Calculated properties

r2SCAN+rVV10 gives the (100) face of Y₂Sc₂AlN₅ (C2/m) (14.1 Å thick) an E_vac − E_F of 2.93 eV.

DFT (PBEsol) gives the (010) face of Sr₅AgO₆ (C2/m) (5.3 Å thick) an E_vac − E_F of 2.01 eV.

r2SCAN+D3(BJ) gives the (110) face of TiPdSi (Pnma) (6.4 Å thick) an E_vac − E_F of 4.06 eV.

r2SCAN meta-GGA predicts that the (100) face of MnCo₃ (I4/mmm) (3.5 Å thick) has an E_vac − E_F of 4.17 eV.

r2SCAN+SOC predicts that the (110) surface of Ti2Ga3 (P4/m) (4.4 Å film) has an E_vac − E_F of 3.78 eV.

MS1 predicts that the (110) surface of MgTaPt2 (P4/mmm) (12.1 Å film) has an E_vac − E_F of 4.51 eV.

DFT (PBEsol) gives a thin film exposing the (100) face of RhAs (slab thickness of about 11 Å) an E_vac − E_F of 4.94 eV.

BLYP gives the (112̄0) face of RuNi₂Cu (R3m) (3.8 Å thick) an E_vac − E_F of 3.88 eV.

DFT (PBEsol) predicts that the (101̄0) face of PdSn (P6₃/mmc) (10.6 Å thick) has an E_vac − E_F of 4.38 eV.

MS-PBEl gives the (110) face of Ca₂LaY (P4mm) (5.3 Å thick) an E_vac − E_F of 2.64 eV.

r2SCAN+SOC predicts that a 2D form of Zr₃TaSe₈ has an E_vac − E_F of 5.12 eV.

DFT (PBEsol) gives the (101̄1) face of Ta₇Rh₆ (R3̄m) (4.4 Å thick) an E_vac − E_F of 4.30 eV.

DFT (PBEsol) gives the (110) face of Ta₂Co₂AlSb (I4̄2d) (8.2 Å thick) an E_vac − E_F of 4.37 eV.

TM gives the (101̄0) face of Ba₂Ag (P3̄m1) (8.2 Å thick) an E_vac − E_F of 2.31 eV.

r2SCAN+D3(BJ)-ATM predicts that the (101̄0) face of CaCuBi (P6̄2m) (18.6 Å thick) has an E_vac − E_F of 2.45 eV.

HSE06 hybrid DFT gives the (110) face of HfTi₂C₂N (I4mm) (4.4 Å thick) (remark: doubtful) an E_vac − E_F of 2.94 eV.

r2SCAN+SOC gives the (112̄0) face of Hf₄AuZnN₂ (P6̄m2) (4.8 Å thick) an E_vac − E_F of 3.66 eV.

mBEEF gives the (100) face of Pd₄Te (Fdd2) (9.6 Å thick) an E_vac − E_F of 4.84 eV.

WC gives the (010) face of CrPd₂Au₆ (C2/m) (7.9 Å thick) (remark: not the ground state) an E_vac − E_F of 4.81 eV.

BEEF-vdW gives the (001) face of AuCu₃Al₂ (I4₁/amd) (11.5 Å thick) an E_vac − E_F of 4.70 eV.

HSE06 hybrid DFT gives the (001) face of TaNbC₂ (I4₁/amd) (11.1 Å thick) an E_vac − E_F of 3.60 eV.

HISS predicts that the (001) face of Ru₄Ni (Immm) (13.1 Å thick) has an E_vac − E_F of 4.23 eV.

r2SCAN meta-GGA gives a neutral Se monovacancy (v_Se) in a sheet of VSe₂ (36-atom supercell) (remark: doubtful) an E_vac − E_F of 5.40 eV.

HSE06 hybrid DFT gives the (010) surface of Hf2Ti3Ge4 (P21/c) (13.7 Å film) an E_vac − E_F of 3.38 eV.

vdW-DF-cx gives the (110) surface of PdNiZnIn (F-43m) (4.3 Å film) an E_vac − E_F of 4.53 eV.

optB88-vdW predicts that the (100) surface of Hf2PtGa2 (C2/m) (9.0 Å film) has an E_vac − E_F of 4.11 eV.

r2SCAN meta-GGA predicts that the (001) face of Zr₃Ga₃Al (C2/m) (12.6 Å thick) has an E_vac − E_F of 3.87 eV.

HSE06 hybrid DFT gives an As atom occupying a Te lattice site (As_Te) (site 2 of 6) in a sheet of Bi₅SbS₃Te₆ (1/12 substitution) (remark: doubtful) an E_vac − E_F of 5.44 eV.

optPBE-vdW predicts that the (010) surface of Y3Ni2Si2 (Immm) (6.1 Å film) has an E_vac − E_F of 3.85 eV.

DFT (PBEsol) predicts that the (110) face of Ta₃MnRu₂ (P4/mmm) (4.3 Å thick) has an E_vac − E_F of 4.54 eV.

r2SCAN meta-GGA predicts that a thin film exposing the (100) face of SrMnRhGe₂ (~8 Å thick, outermost Mn replaced by Cu) (remark: doubtful) has an E_vac − E_F of 3.86 eV.

DFT (PBEsol) gives the (110) surface of W4Cr5 (I4/mmm) (12.6 Å film) an E_vac − E_F of 4.91 eV.